A C atom (bonded to 2 H, N and C) of intact adsorbed (3-aminopropyl)triethoxysilane on surface of dried amorphous SiO2, with exposed Si atoms under strain and 1.4 free OH per square nanometre (surface coverage 0.69 nm⁻²) was studied in r²SCAN+rVV10 (remark: one small patch, and a learned potential made the glass; the surface is metastable, as it has a lower form), where its carbon–hydrogen bond length equals 1.09 Å, its carbon–nitrogen bond length equals 1.49 Å, its d(C–C) equals 1.53 Å and its vertical position with respect to the top non-H surface atom prior to adsorption equals 1.0 Å.